First-principles data

With DFT (PBEsol), we obtain for Ba4Al [I4/m] an electronic density of states near the Fermi level (within about 0.2 eV) of 0.976 states/eV per atom, an arithmetic mean of the Voigt and Reuss shear moduli of 8.30 GPa, a Young's modulus (Voigt–Reuss–Hill average) of 20.19 GPa, an elastic stiffness constant C$_{11}$ of 17.08 GPa, an elastic stiffness constant C$_{12}$ of 8.14 GPa and an elastic stiffness constant C$_{13}$ of 7.15 GPa. With DFT (PBEsol), we obtain for In$_4$B$_2$P$_3$As$_3$ [P3m1] an arithmetic mean of the Voigt and Reuss shear moduli of 29.75 GPa, a Young's modulus (Voigt–Reuss–Hill average) of 78.32 GPa, an elastic stiffness constant C$_{11}$ of 98.58 GPa, an elastic stiffness constant C$_{12}$ of 52.51 GPa, an elastic stiffness constant C$_{13}$ of 44.07 GPa and an elastic stiffness constant C$_{33}$ of 174.6 GPa. Calculations on Al$_5$Ni$_4$Ru [P4/mmm] (-0.75% uniaxial strain along [001]) with SevenNet-l3i5 (machine-learned potential) yield a V/N of 12.4 A^3/atom. Calculations on Bi3Se4 [R-3m] with optB86b-vdW yield an electronic density of states near the Fermi level (within about 0.2 eV) of 0.389 states/eV per atom. With HSE06 hybrid DFT, we obtain for Pb2NaCuS2F2 [P-4m2] a calculated direct band gap of 2.249 eV and a directionally averaged hole effective mass (harmonic mean) of 1.014 m_0. With r2SCAN-L, we obtain for Ru$_2$Ba$_2$O$_7$ [Fd$\bar{3}$m] (on the lattice of Ca2Ru2O7) an electronic density of states near the Fermi level (within about 0.4 eV) of 0.692 states/eV per atom. With HSE06 hybrid DFT, we obtain for Ir$_2$Sc$_4$Mg [R$\bar{3}$m] a calculated band-gap energy of 0.00 eV. Calculations on antimony sulfide (Sb$_2$S$_3$) [R$\bar{3}$c] (at 1 GPa) with HSEsol yield a calculated direct band gap of 1.593 eV and a median of the energy distribution of optical transitions of 4.176 eV. Experimentally, Sb2S3 (Pnma) at ambient pressure has a smallest direct gap of 1.72 eV (single crystal, direct, optical absorption). With PBE0, we obtain for InAg$_2$AsSe$_4$ [I$\bar{4}$] (on the lattice of Ag2InAsTe4) a calculated band-gap energy of 1.92 eV. Calculations on TiWIr6 [P-6m2] with OFR2 yield an electronic density of states near the Fermi level (within about 0.2 eV) of 0.395 states/eV per atom. With DFT (PBEsol), we obtain for Ga$_2$CdZnCu$_2$S$_6$ [P1] (+2.4% biaxial strain in the (001) plane) a V/N of 20.0 A^3/atom. With HSE06 hybrid DFT, we obtain for Ag$_5$F$_4$I [I4/m] (+0.75% biaxial strain in the (001) plane) a V/N of 18.2 A^3/atom. Calculations on Pd$_2$LaGeSb [P4/nmm] with DFT (PBEsol) yield a B$_0$ of 116 GPa. Calculations on Sn$_2$BaTe$_3$ [P$\bar{3}$m1] with HLE17 yield a calculated direct band gap of 1.181 eV. Calculations on V7Sn [I4/mmm] with MACE-MPA-0 (machine-learned potential) yield a B$_0$ of 163 GPa. With MACE-MPA-0 (machine-learned potential), we obtain for In$_7$Te [Fm$\bar{3}$m] (-0.75% uniaxial strain along [110]) an energy difference ΔE with respect to the unstrained lattice of 0.056 meV/atom and a longitudinal stress in uniaxial tension (+) or compression (−) of -0.080 GPa.